{"compound": "a free-standing (111) film of 2 cation layers cut from cubic (Fm-3m) ZrO2", "system": "bare, held to its symmetry", "method": "r2SCAN+rVV10", "remark": "not checked against measurements; keeps its phase only while its symmetry is held", "mean cation Bader charge in cation layer 1 (counted from the surface, mean of both faces) [e]": 2.69}
{"compound": "a free-standing (110) film of 8 cation layers cut from polar orthorhombic (Pca21) Hf0.5Zr0.5O2", "system": "polar axis c, Hf and Zr in alternate planes, with 1 HCl taken up on each face per 37 Å² cell", "method": "r2SCAN+rVV10", "remark": "not checked against measurements", "mean cation Bader charge in cation layer 1 (counted from the surface, mean of both faces) [e]": 2.62, "mean cation Bader charge in cation layer 2 (counted from the surface, mean of both faces) [e]": 2.67, "mean cation Bader charge in cation layer 3 (counted from the surface, mean of both faces) [e]": 2.67, "mean cation Bader charge in cation layer 4 (counted from the surface, mean of both faces) [e]": 2.67}
{"compound": "a free-standing (110) film of 5 cation layers cut from tetragonal (P42/nmc) HfO2", "system": "indexed on a 3.6 × 3.6 × 5.2 Å cell, bare, held to its symmetry", "method": "r2SCAN+rVV10", "remark": "not checked against measurements; keeps its phase only while its symmetry is held", "mean cation Bader charge in cation layer 1 (counted from the surface, mean of both faces) [e]": 2.59, "mean cation Bader charge in cation layer 2 (counted from the surface, mean of both faces) [e]": 2.67, "mean cation Bader charge in cation layer 3 (counted from the surface, mean of both faces) [e]": 2.66}